According to PW6B95-D3(BJ)//ωB97X-D3(BJ), the reactant complex of the gas-phase protolysis SnCl2 + (CH3)2NNH2 → Sn(CH3N(CH3)NH)Cl + HCl (singlet) (remark: not checked against measurements) has an enthalpy at 298 K with respect to the infinitely separated reactants of -108.5 kJ mol⁻¹.